| Formula | Symmetry | System | Functional | Calculated band gap [eV] | experiment |
|---|---|---|---|---|---|
| W$_2$SeTe$_3$ | #10 | two-dimensional crystal, 2-layer stack | DFT-LDA | 0.9 | - |
| Y$_3$Te$_2$S$_2$ (001) surface | #12 | 7.2 Å slab | HSEsol | 0.0 | - |
| Be4CdTe5 | I-4m2 | (100) surface, 8.1 Å film | HSE06 hybrid DFT | 2.1 | - |
| Ti4Mo3 | Cm | (010) surface, 6.3 Å film | DFT (PBEsol) | 0.0 | - |
| CaAu2Si2 | I4/mmm | (100) surface, 12.9 Å film | HSE06 hybrid DFT | 0.0 | - |
| SrPd2Sb | Pnma | - | TM | 0.0 | - |
| FeZn2 | I41/amd | (001) surface, 16.3 Å film | HSEsol | 0.0 | - |
| Zr$_4$Ag (101) surface | #139 | 9.4 Å slab | MS-PBEl | 0.0 | - |
| V3S2 | I4/mmm | sheet, 2 layers | r2SCAN+rVV10 | 0.0 | - |
| RbTlS (11$\bar{2}$0) surface | #156 | 4.3 Å slab | BLYP+D3 | 1.8 | - |
| Ca$_2$MnI$_6$ | #148 | - | HSE06 hybrid DFT | 4.1 | - |
| Pt$_4$Pd$_3$ (100) surface | #71 | 6.9 Å slab | HSE06 hybrid DFT | 0.0 | - |
| Cu2GeSe3 | Cmc21 | - | HISS | 1.3 | Cu2GeSe3 (Imm2): band gap = 0.78 eV (direct) |
| YScSb2 | - | (001) film, about 8 Å thick ({110} on the underlying cubic axes), with Bi for the outermost Sb | HSEsol | 0.0 | - |
| ZnHg$_3$Te$_4$ | #31 | - | SCAN0 | 1.0 | - |
| CaCo$_2$P$_2$ (100) surface | #129 | 15.4 Å slab | DFT (PBEsol) | 0.0 | - |
| Sr2GeF8 | C2/m | - | DFT (PBEsol) | 5.3 | - |
| Pb2Cd2SnSe5 | R-3m | (100) surface, 10.7 Å film | mBEEF | 0.4 | - |
| K$_8$Au$_4$P$_2$BiSb | #44 | - | HSE06 hybrid DFT | 1.5 | - |
| Ni$_2$Zr$_2$Ge$_3$ (110) surface | #63 | 7.6 Å slab | HISS | 0.0 | - |
| Sr2SbBr | - | (001) film, about 10 Å thick ({100} on the underlying cubic axes), with Bi for the outermost Sb | HISS | 1.7 | - |
| HfTi$_2$MoN$_4$ (11$\bar{2}$0) surface | #164 | 4.4 Å slab | HISS | 0.0 | - |
| Sc5Ru4Rh | P4/mmm | (110) surface, 4.5 Å film | HSE06 hybrid DFT | 0.0 | - |
| FeCoSi | - | (010) slab, roughly 7 angstroms thick | PBEsol+DMFT | 0.0 | - |
| KIrS$_2$ | - | (11$\bar{2}$0) slab, approximately 11 Å thick, indexed in the ordered unit cell, with Rb on the outermost K sites | HSE06 hybrid DFT | 1.4 | - |
| NaRhSe$_2$ | #166 | - | SCAN | 1.0 | - |
| Mg$_2$Cd$_2$STe$_3$ (010) surface | #8 | 4.4 Å slab | r2SCAN meta-GGA | 3.0 | - |
| Sc$_2$AlN$_3$ | #139 | - | GW (G0W0@HSE06) | 1.3 | - |
| scheelite-type BaWO$_4$ | #88 | - | PBE0 | 7.1 | - |
| FeIn2Se4 | I-42m | (101) surface, 15.4 Å film | DFT-LDA | 0.0 | - |
| Zr$_2$TaFe | - | (110) slab, roughly 9 Å in thickness, outermost Fe sites occupied by Co | BLYP | 0.0 | - |
| KAgSe (100) surface | #129 | 4.4 Å slab | r2SCAN meta-GGA | 0.9 | - |